Calculated properties

With HSE06, we obtain for the (100) facet of Fr2PtH2 (I4/mmm, No. 139) (4.4 Å film) a calculated smallest direct gap of 2.292 eV.